First-principles data

Q: What does HSE06 give for BiO2 (space group C2/c) (-3% biaxial strain in the (100) plane)?
A: The d$_{max}$ from Bi to its first coordination shell is 2.289 Å and the strain perpendicular to the (100) plane is 1.116 %.

Task: estimate the HSE06+D3 result for GaBiS (space group C2/m) (+1% biaxial strain in the (100) plane).
Answer: d$_{max}$ from Bi to its first coordination shell 2.975 Å and strain perpendicular to the (100) plane -0.774 %